When Y$_{8}$C$_{3}$NSe$_{4}$ in #166 is calculated with PET-MAD-S 1.6 (machine-learned potential), the elastic tensor component C$_{44}$ is 82.02 GPa and the Poisson's ratio ν$_{H}$ in the Hill approximation is 0.188.

We ran LDA on Rb$_{2}$OsO$_{4}$ in #121 and found that its elastic tensor component C$_{44}$ is 0.47 GPa, its Poisson's ratio ν$_{H}$ in the Hill approximation is 0.446, its isotropic aggregate V$_{P}$ is 2.186 km s⁻¹, its S-wave velocity of the polycrystalline material is 0.685 km s⁻¹ and its Debye temperature from elastic constants is 82.40 K.

We ran PET-MAD-S 1.6 (machine-learned potential) on Sn$_{3}$Si$_{11}$C$_{2}$ in #156 and found that its elastic tensor component C$_{44}$ is 40.59 GPa, its Poisson's ratio ν$_{H}$ in the Hill approximation is 0.271 and its H$_{V}$ (empirical estimate) is 7.085 GPa.

When MgCuAs in #186 is calculated with PET-OMat-S (machine-learned potential), the elastic tensor component C$_{44}$ is 32.31 GPa, the Poisson's ratio ν$_{H}$ in the Hill approximation is 0.382, the isotropic aggregate V$_{P}$ is 4.591 km s⁻¹, the S-wave velocity of the polycrystalline material is 2.008 km s⁻¹ and the Debye temperature from elastic constants is 263.7 K.

When ZrCoCu$_{2}$ in #139 is calculated with EAM (force field) (remark: doubtful: it relaxed to a cell whose proportions differ from the given one's by over 8%), the elastic tensor component C$_{44}$ is 55.50 GPa, the Poisson's ratio ν$_{H}$ in the Hill approximation is 0.412, the isotropic aggregate V$_{P}$ is 4.426 km s⁻¹, the S-wave velocity of the polycrystalline material is 1.709 km s⁻¹ and the Debye temperature from elastic constants is 242.2 K.

We ran PET-OMat-S (machine-learned potential) on Ni$_{2}$ZrGe$_{2}$ in #139 and found that its elastic tensor component C$_{44}$ is 62.19 GPa, its Poisson's ratio ν$_{H}$ in the Hill approximation is 0.361, its isotropic aggregate V$_{P}$ is 5.228 km s⁻¹, its S-wave velocity of the polycrystalline material is 2.441 km s⁻¹ and its Debye temperature from elastic constants is 332.4 K.

When RbSbTe2 in R3m is calculated with PET-MAD-S 1.6 (machine-learned potential), the elastic tensor component C$_{44}$ is 16.01 GPa, the Poisson's ratio ν$_{H}$ in the Hill approximation is 0.282, the isotropic aggregate V$_{P}$ is 2.894 km s⁻¹, the S-wave velocity of the polycrystalline material is 1.596 km s⁻¹ and the Debye temperature from elastic constants is 157.5 K.

When RuRh$_{2}$Co in #123 is calculated with MACE-MPA-0 (machine-learned potential), the elastic tensor component C$_{44}$ is 181.7 GPa, the Poisson's ratio ν$_{H}$ in the Hill approximation is 0.274, the isotropic aggregate V$_{P}$ is 6.471 km s⁻¹, the S-wave velocity of the polycrystalline material is 3.612 km s⁻¹ and the Debye temperature from elastic constants is 502.8 K.

We ran PET-OMat-S (machine-learned potential) on Ga$_{2}$Al$_{2}$N$_{3}$P in #160 and found that its elastic tensor component C$_{44}$ is 65.65 GPa, its Poisson's ratio ν$_{H}$ in the Hill approximation is 0.266, its H$_{V}$ (empirical estimate) is 11.39 GPa, its isotropic aggregate V$_{P}$ is 7.481 km s⁻¹, its S-wave velocity of the polycrystalline material is 4.225 km s⁻¹ and its Debye temperature from elastic constants is 593.6 K.

We ran EAM (force field) on Pt$_{5}$Cu$_{3}$ in #166 and found that its elastic tensor component C$_{44}$ is 54.46 GPa, its Poisson's ratio ν$_{H}$ in the Hill approximation is 0.374, its isotropic aggregate V$_{P}$ is 4.115 km s⁻¹, its S-wave velocity of the polycrystalline material is 1.846 km s⁻¹ and its Debye temperature from elastic constants is 261.1 K.

We ran PBEsol on MgScZnIn in #216 and found that its elastic tensor component C$_{44}$ is 51.53 GPa, its Poisson's ratio ν$_{H}$ in the Hill approximation is 0.277, its isotropic aggregate V$_{P}$ is 4.573 km s⁻¹, its S-wave velocity of the polycrystalline material is 2.538 km s⁻¹ and its Debye temperature from elastic constants is 312.9 K.

We ran MACE-MPA-0+D3(BJ) (machine-learned potential) on Cd$_{3}$Hg$_{2}$S$_{2}$Se$_{3}$ in #160 and found that its elastic tensor component C$_{44}$ is 9.40 GPa and its Poisson's ratio ν$_{H}$ in the Hill approximation is 0.396.

When MgCd4Se2Te3 in R3m is calculated with PET-MAD-S 1.6 (machine-learned potential), the elastic tensor component C$_{44}$ is 11.75 GPa, the Poisson's ratio ν$_{H}$ in the Hill approximation is 0.345, the isotropic aggregate V$_{P}$ is 3.355 km s⁻¹, the S-wave velocity of the polycrystalline material is 1.631 km s⁻¹ and the Debye temperature from elastic constants is 171.3 K.

When ScPd4Ga2Al in R-3m is calculated with PET-OMat-S (machine-learned potential), the elastic tensor component C$_{44}$ is 28.77 GPa, the Poisson's ratio ν$_{H}$ in the Hill approximation is 0.375, the isotropic aggregate V$_{P}$ is 4.546 km s⁻¹, the S-wave velocity of the polycrystalline material is 2.034 km s⁻¹ and the Debye temperature from elastic constants is 273.5 K.

When Nb$_{4}$B$_{2}$SnS in #187 is calculated with PET-MAD-S 1.6 (machine-learned potential), the elastic tensor component C$_{44}$ is 129.8 GPa, the Poisson's ratio ν$_{H}$ in the Hill approximation is 0.250, the isotropic aggregate V$_{P}$ is 6.163 km s⁻¹, the S-wave velocity of the polycrystalline material is 3.560 km s⁻¹ and the Debye temperature from elastic constants is 472.6 K.

When YBiSe in P4/nmm is calculated with MACE-MPA-0 (machine-learned potential), the elastic tensor component C$_{44}$ is 17.16 GPa, the Poisson's ratio ν$_{H}$ in the Hill approximation is 0.310, the isotropic aggregate V$_{P}$ is 3.660 km s⁻¹, the S-wave velocity of the polycrystalline material is 1.922 km s⁻¹ and the Debye temperature from elastic constants is 212.1 K.

When KSrBi in #194 is calculated with MACE-MPA-0 (machine-learned potential), the elastic tensor component C$_{44}$ is 15.60 GPa, the Poisson's ratio ν$_{H}$ in the Hill approximation is 0.256, the isotropic aggregate V$_{P}$ is 2.730 km s⁻¹, the S-wave velocity of the polycrystalline material is 1.564 km s⁻¹ and the Debye temperature from elastic constants is 154.7 K.

When Hf$_{2}$Co$_{2}$Au in #127 is calculated with PET-OMat-S (machine-learned potential), the elastic tensor component C$_{44}$ is 68.58 GPa, the Poisson's ratio ν$_{H}$ in the Hill approximation is 0.352, the isotropic aggregate V$_{P}$ is 4.034 km s⁻¹, the S-wave velocity of the polycrystalline material is 1.927 km s⁻¹ and the Debye temperature from elastic constants is 256.4 K.

We ran EAM (force field) on WMo$_{8}$ in #139 and found that its elastic tensor component C$_{44}$ is 117.6 GPa, its Poisson's ratio ν$_{H}$ in the Hill approximation is 0.300, its isotropic aggregate V$_{P}$ is 6.296 km s⁻¹, its S-wave velocity of the polycrystalline material is 3.367 km s⁻¹ and its Debye temperature from elastic constants is 447.3 K.

We ran PET-MAD-S 1.6 (machine-learned potential) on Nb$_{2}$RuAl$_{3}$ in #194 and found that its elastic tensor component C$_{44}$ is 108.7 GPa, its highest phonon frequency at q = 0 for the cell used in the calculation is 532.5 1/cm, its Poisson's ratio ν$_{H}$ in the Hill approximation is 0.281, its isotropic aggregate V$_{P}$ is 6.602 km s⁻¹, its S-wave velocity of the polycrystalline material is 3.641 km s⁻¹ and its Debye temperature from elastic constants is 485.8 K.

When MnCo$_{4}$ in #87 is calculated with PET-OMat-S (machine-learned potential), the elastic tensor component C$_{44}$ is 140.2 GPa, the Poisson's ratio ν$_{H}$ in the Hill approximation is 0.134, the isotropic aggregate V$_{P}$ is 4.950 km s⁻¹, the S-wave velocity of the polycrystalline material is 3.217 km s⁻¹ and the Debye temperature from elastic constants is 472.3 K.

When YGaGe in #156 is calculated with SevenNet-l3i5 (machine-learned potential), the elastic tensor component C$_{44}$ is 33.48 GPa, the Poisson's ratio ν$_{H}$ in the Hill approximation is 0.346, the isotropic aggregate V$_{P}$ is 4.200 km s⁻¹, the S-wave velocity of the polycrystalline material is 2.036 km s⁻¹ and the Debye temperature from elastic constants is 246.0 K.

We ran MACE-MPA-0 (machine-learned potential) on LaRhCuZn in #160 and found that its elastic tensor component C$_{44}$ is 17.87 GPa, its Poisson's ratio ν$_{H}$ in the Hill approximation is 0.347, its isotropic aggregate V$_{P}$ is 3.542 km s⁻¹, its S-wave velocity of the polycrystalline material is 1.712 km s⁻¹ and its Debye temperature from elastic constants is 211.3 K.

We ran PET-OMAD-S (machine-learned potential) on InAl$_{2}$C in #194 and found that its elastic tensor component C$_{44}$ is 8.42 GPa, its Poisson's ratio ν$_{H}$ in the Hill approximation is 0.341, its isotropic aggregate V$_{P}$ is 5.503 km s⁻¹, its S-wave velocity of the polycrystalline material is 2.701 km s⁻¹ and its Debye temperature from elastic constants is 368.8 K.